Computed values

Mn3Co4Si (space group I4/mmm) by r2SCAN+rVV10 => ΔE$_f$ -0.35 eV atom⁻¹
In1 S3 Si1 (space group C2/m) by PET-MAD-S 1.6+D3(BJ) (machine-learned potential) => ΔE$_f$ -0.76 eV atom⁻¹
PbGe7 (space group I-42m) by WC => ΔE$_f$ 0.09 eV atom⁻¹
ZrTi2TaN4 (space group R3m) by SOGGA (remark: doubtful: it includes the strain energy of another functional's geometry) => ΔE$_f$ -1.73 eV atom⁻¹
ordered Hg$_{0.4}$Zn$_{0.6}$S$_{0.2}$Se$_{0.8}$ (space group R3m) by GGA-PBEsol => ΔE$_f$ -0.47 eV atom⁻¹
Sr3SSe2 (space group P-3m1) by r²SCAN => ΔE$_f$ -2.41 eV atom⁻¹
In3 La4 Pt1 (space group Pmm2) by LDA (remark: doubtful: it includes the strain energy of another functional's geometry) => ΔE$_f$ -0.57 eV atom⁻¹
Ag1 Mg1 Sr2 (space group R3m) by GGA-PBEsol => ΔE$_f$ -0.11 eV atom⁻¹
Cs1 Ga1 H1 P1 (space group P3m1) by r²SCAN => ΔE$_f$ -0.44 eV atom⁻¹
N6 Pb3 W2 (space group I4/mmm) by HSE => ΔE$_f$ 0.27 eV atom⁻¹
As1 Bi1 Mg2 O6 (space group Cmcm) by r²SCAN => ΔE$_f$ -2.08 eV atom⁻¹
Ag1 La1 Se3 Sr1 (space group Cmcm) by r²SCAN => ΔE$_f$ -1.81 eV atom⁻¹